Calculated properties

When Fm-3m Ag(100) on I4/mcm TlInTe2(100) is calculated with r²SCAN+rVV10 with HSE06 band edges (remark: this method failed a lab check: a barrier's change between two metals on one substrate), the electron barrier is 0.125 eV and the hole barrier is 0.788 eV.
When I41md TaAs(101) on I41/amd YVO4(100) is calculated with r²SCAN+rVV10 with HSE06 band edges (remark: this method failed a lab check: a barrier's change between two metals on one substrate), the electron barrier is 0.370 eV and the hole barrier is 4.08 eV.
We ran r²SCAN+rVV10 with HSE06 band edges on a hexagonal Ta4AlC3 (0001)/trigonal Te (10-10) stack (remark: this method failed a lab check: a barrier's change between two metals on one substrate) and found that its electron barrier is 0.218 eV and its hole barrier is 0.194 eV.
We ran r²SCAN+rVV10 with HSE06 band edges on a 1T'-MoTe2 (001)/triclinic HfZrO4 (110) [baddeleyite (110)] stack (remark: this method failed a lab check: a barrier's change between two metals on one substrate) and found that its electron barrier is 3.29 eV and its hole barrier is 2.08 eV.
We ran r²SCAN+rVV10 with HSE06 band edges on a trigonal TiSe2 (0001)/rock-salt MgO (100) stack (remark: this method failed a lab check: a barrier's change between two metals on one substrate) and found that its electron barrier is 5.59 eV and its hole barrier is 1.10 eV.
We ran r²SCAN+rVV10 with HSE06 band edges on Pnma NiGe(101) on F-43m CdSe(110) (remark: this method failed a lab check: a barrier's change between two metals on one substrate) and found that its electron barrier is 0.153 eV and its hole barrier is 1.24 eV.
When a fcc Au (111)/tetragonal AuI (001) stack is calculated with r²SCAN+rVV10 with HSE06 band edges (remark: this method failed a lab check: a barrier's change between two metals on one substrate), the electron barrier is 1.45 eV and the hole barrier is 0.649 eV.
When Pt (001) on ZrO2 (101) (tetragonal zirconia type) is calculated with r²SCAN+rVV10 with HSE06 band edges, the electron barrier is 2.41 eV.
When Ir (111) on ZrO2 (−111) (baddeleyite type) is calculated with r²SCAN+rVV10 with HSE06 band edges, the electron barrier is 2.15 eV.
We ran r²SCAN+rVV10 with HSE06 band edges on Fm-3m Cu(100) on I-4 ZnIn2Se4(100) (remark: this method failed a lab check: a barrier's change between two metals on one substrate) and found that its electron barrier is 0.595 eV and its hole barrier is 1.22 eV.
When the Pd (110)/single-layer ZrSe3 contact is calculated with r²SCAN+rVV10 with HSE06 band edges (remark: the sheet didn't stay whole; this method failed a lab check: a barrier's change between two contacts, against spectra), the electron barrier is 0.255 eV and the hole barrier is 0.969 eV.
We ran r²SCAN+rVV10 with HSE06 band edges on an orthorhombic ZrPtGe (001)/tetragonal YPO4 (100) stack (remark: this method failed a lab check: a barrier's change between two metals on one substrate) and found that its electron barrier is 3.67 eV and its hole barrier is 4.20 eV.